First-principles data

(1 0 1)-oriented tetragonal nickel boride Ni2B surface in I4/mcm, t_film = 8.0 Å | DFT (LDA) | theoretical band gap: 0.00 eV [experiment: bulk Ni2B (I4/mcm): band gap = 0 eV (metallic, no gap)]
ScAlO3 in R3c | DFT-PBE | elastic Debye temperature: 764.6 K
hexagonal WSSe in P-6m2, neutral S(i), supercell of 36 atoms | PBE+D3(BJ) | largest shift of a host atom: 1.496 Å
(1 1 0)-oriented tetragonal SrCaPBr surface in P4/mmm, t_film = 9.2 Å | DFT-r2SCAN | theoretical band gap: 0.90 eV